Calculated properties

In4GaB3Sb8 in P3m1 by r²SCAN+rVV10 (remark: doubtful: it includes the strain energy of another functional's geometry) => mixing enthalpy with respect to P3m1 InBSb$_2$ and P3m1 InGaSb$_2$ 1.352 meV per atom